DFT results

Task: estimate the DD-PBE0 on HSE06 geometries result for Al_Hf-Sc_Hf in monoclinic HfO₂ (charge -1, spin 1/2, about C1 symmetry, nucleus: Hf with 7 O at 2.03 to 2.29 Å, 2.12 Å from the atom with the most spin) (remark: this charge is never the stable one).
Answer: spin-up minus spin-down electron count in the atom's Voronoi cell -0.017 electrons

Task: estimate the r2SCAN on HSE06 geometries result for Cl_C-P_Si in 4H-SiC (4H polytype, charge +1, spin 1/2, on the hexagonal site of C and the hexagonal site of Si, about Cs symmetry, nucleus: Si with 4 C at 1.89 to 1.90 Å, 2.65 Å from the atom with the most spin).
Answer: spin-up minus spin-down electron count in the atom's Voronoi cell 0.053 electrons